Simulation summary

When Ca8BiSbTe4Br2 in C222, #21 is calculated with r²SCAN, the hole eff. mass (directional harmonic avg.) is 0.351 m_e.

When La2AgAuO4 in P-1, #2 (uniaxial [010] strain of +1%) is calculated with r2SCAN-L, the me* is 0.66 m_e.

When PdAu2AgIn2 in R3m, #160 is calculated with LDA, the electronic density of states near the Fermi level (within about 0.2 eV) is 0.395 states/eV per atom.

We ran rVV10 on C18H10I2N2O4 in P21/c, #14 and found that its density ρ is 2.347 g/cm³, its ⟨dNN⟩ is 1.230 Å, its a-axis length is 10.89 Å, its b is 4.736 Å, its lattice constant c is 16.64 Å and its angle β between the conventional lattice vectors a and c is 109.3 deg.

When Cd2HgSSe2 in P-3m1, #164 is calculated with LDA, the formation enthalpy is -0.38 eV per atom.

We ran MS2 on cubic potassium hexafluoroaluminate (initial space group: Immm) and found that its calculated bandgap is 6.89 eV.

We ran LDA on MnPt4Zn3 in Pmmm, #47 and found that its electronic density of states near the Fermi level (within about 0.2 eV) is 0.292 states/eV per atom, its spin polarisation in the vicinity of the Fermi level is -6.48 % and its maximum local spin moment is 3.684 μ_B.

We ran PBEsol on fergusonite LuNbO4 in C2/c and found that its cell volume per atom is 11.7 Å^3/atom.